| Formula | Case | Functional | Remark | Stable charge with the Fermi level at the VBM of β-Ga2O3 [e] | Stable charge with the Fermi level at the CBM of β-Ga2O3 [e] |
|---|---|---|---|---|---|
| O vacancy with added H near the interface of amorphous Al2O3 on β-Ga2O3(-201) | z = 1.1 Å into amorphous Al2O3, with z = 0 at interface 1 | TASK | one site in one model; shallow levels aren't counted; the passivant doesn't stay bonded at the defect; a nearby site is lower; a lower state of another sort isn't counted | 3 | 1 |